Calculated properties

Within r2SCAN+SOC, CdP$_4$STl$_4$ (R3m, no. 160) (pressure: 0.5 GPa) is found to have a volume per atom of 27 Å³/atom. Within rev-vdW-DF2, H$_2$HfTe (R$\bar{3}$m, no. 166) is found to have a volume per atom of 15 Å³/atom.